Computed values

With SevenNet-0 (machine-learned potential), we obtain for TiCrCN [R3m] (remark: not the ground state) a formation energy per atom of -0.8 eV/atom. With GGA-PBEsol, we obtain for Y$_{2}$InN$_{3}$ [Immm] (remark: doubtful: it includes the strain energy of another functional's geometry) a formation energy per atom of -1.2 eV/atom.